DFT results

YPt3P (space group P4mm), -3% biaxial strain in the (001) plane, other dimensions held by r²SCAN => ⟨d$_{NN}$⟩ 2.394 angstrom, shortest Pt–neighbor distance in the first coordination shell 2.210 angstrom, largest Pt–ligand distance in the first coordination shell 2.334 angstrom
trigonal Hf$_{3}$C$_{2}$N (space group P-3m1, no. 164), applied [0001]–[1-100] shear of +1.8% by r²SCAN => ⟨d$_{NN}$⟩ 2.267 angstrom, shortest N–neighbor distance in the first coordination shell 2.295 angstrom, largest N–ligand distance in the first coordination shell 2.341 angstrom